Computed values

Al<sub>2</sub>MgSiC<sub>3</sub> (P6<sub>3</sub>mc) / HSE06 / calculated least direct gap 3.45 eV
Zn<sub>3</sub>Mg<sub>7</sub>O<sub>10</sub> (Pmmn) / HSE06 / calculated least direct gap 4.62 eV / density 4.64 g/cm³ / energy above competing phases 39 meV/atom